When the (201) surface plane of Fe2NbC2 (P-3m1, no. 164) is calculated with r2SCAN meta-GGA, the electron work function is 3.50 eV.
When the (01-12) surface plane of SnGaO2 (R-3m, no. 166) is calculated with r2SCAN meta-GGA, the electron work function is 4.07 eV.